Simulation summary

We ran HISS on trigonal Ga5In3Se5S3 [P3m1, no. 156] (1 GPa) and found that its calculated E_g is 1.99 eV. We ran DD-RSH-CAM on orthorhombic AlZnNO [Pmc21, no. 26] and found that its calculated E_g is 4.52 eV. We ran r2SCANh on rhombohedral InCl3 [R-3, no. 148] (3 GPa) and found that its calculated E_g is 5.00 eV. When orthorhombic CaS3 [Aea2, no. 41] ((001) biaxial strain, ε_∥ = -2.25%, ε_⊥ = 0) is calculated with vdW-DF2, the calculated E_g is 0.85 eV. We ran GW (G₀W₀@PBEsol) on orthorhombic Sr2BaS3 [Immm, no. 71] and found that its calculated E_g is 2.98 eV. We ran HISS+SOC on monoclinic ScYC [P2/m, no. 10] (uniaxial ε_[010] = +2.4%, ε_⊥ = 0) and found that its calculated E_g is 0.00 eV. When cubic SnTi3 [Pm-3m, no. 221] (under biaxial strain of +0.8% in the (001) plane) is calculated with r2SCAN, the calculated E_g is 0.00 eV. When tetragonal La2GeMoO8 [I-4, no. 82] ((001) biaxial strain, ε_∥ = +2.4%, ε_⊥ = 0) is calculated with HSE06, the calculated E_g is 3.84 eV.